Computed values

Ga2GeTe4 (space group P1) by r2SCAN+rVV10 => computed lowest direct bandgap 1.01 eV
RbYO2 (space group R-3m) by r²SCAN => computed lowest direct bandgap 4.31 eV
Cs4(CN)I3 (space group Cm) by HSE06 => computed lowest direct bandgap 4.95 eV
Mn(SO4)F (space group C2/c) by r2SCAN+U => computed lowest direct bandgap 1.19 eV